Computed values

Q: What does HSE12 give for Cd2Ga2Sn3 (P-1) (remark: doubtful: it includes the strain energy of another functional's geometry)?
A: The E_rel (reference: P-1 ordering, 50% unlike pairs) is -0.011 meV/atom.